First-principles data

With harmonic transition-state theory on rev-vdW-DF2, we obtain for the reaction RuCp2* → Ru(Cp)* + (Cp)* on Ru(10-15) precovered with 1.8 (Cp) per nm² (slab cell with a surface area of 1.69 nm²) (remark: this method missed its lab check on clean surfaces' barriers; the barrier may be too high, as the path starts above the reactants' lowest state; may be too fast, as any rise to the separated fragments isn't counted) a lg(k_fwd/s⁻¹) at 200 °C of 6.6, a lg(k_fwd/s⁻¹) at 300 °C of 7.7, a lg(k_fwd/s⁻¹) at 400 °C of 8.5 and a base-10 logarithm of the reaction probability per incident gas molecule at 300 °C, if not blocked by the layer of 0.0.
Calculations on the reaction CH2CC* → CHCC* + H* on Mo(111) with harmonic transition-state theory on optB88-vdW//rev-vdW-DF2 (remark: the same calculation in rev-vdW-DF2 missed its lab check on barriers) yield a lg(k_fwd/s⁻¹) at 200 °C of 6.1, a lg(k_fwd/s⁻¹) at 300 °C of 7.4, a lg(k_fwd/s⁻¹) at 400 °C of 8.2 and a log10 of the site-normalized backward rate constant in s⁻¹ at unit coverages, 300 °C of 6.0.